Computed values

compound, symmetry, theory, remark, result, experimental value
trigonal Zr2TaC3, P-3m1, r2SCAN meta-GGA, -, V/N 12.3 Å^3/atom, -
rhombohedral YSc7C6, R3, r²SCAN+rVV10, -, formation enthalpy -0.61 eV atom⁻¹, -
orthorhombic Zr4Mn3Fe3Co2, Amm2, r2SCAN meta-GGA, -, V/N 15.3 Å^3/atom, -
Mg7Sn9F48, R-3, r2SCAN meta-GGA, -, V/N 13.8 Å^3/atom, -
As2Te3, Pnn2, r²SCAN+rVV10, -, density 5.76 g/cm³; ΔE vs. competing phases 29 meV/atom; cohesion energy 2.70 eV atom⁻¹, "As2Te3 (C2/m): cohesive energy 2.64 eV per atom (heats of formation); As2Te3 (monoclinic, C2/m): density 6.25 g/cm³"
tetragonal MoRe2As7, I4/mmm, r²SCAN+rVV10, -, V/N 16.9 Å^3/atom, -
Co3IrSi8, Pm-3m, r2SCAN meta-GGA, -, G-modulus 63 GPa; Young's modulus 170 GPa, -
orthorhombic LiCrF6(111) slab, Pna21, r²SCAN+U+rVV10, perhaps lowered by a distortion, E_surf 0.20 J m⁻², -
tetragonal Co2IrPd7, P4/mmm, r2SCAN meta-GGA, -, V/N 14.2 Å^3/atom, -
monoclinic ScZr4Co2Ni3Sn5(001) slab, C2, r2SCAN meta-GGA, -, E_vac − EF 3.91 eV, -
half-Heusler TiIrAs, -, r2SCAN meta-GGA, -, G-modulus 70 GPa; Young's modulus 186 GPa, -
trigonal Cu4Sn3Sb, P3m1, r²SCAN+rVV10, with most of the surface rearranged, weighted surface energy of the Wulff shape 0.67 J m⁻²; dominant facet family's share of the equilibrium crystal shape (ECS) area 49 %; flatness of the Wulff polyhedron 2.1; elongation of the Wulff shape 1; equilibrium crystal shape (ECS) sphericity Ψ 0.84; E_f of a 5 nm nanoparticle 0.146 eV atom⁻¹, -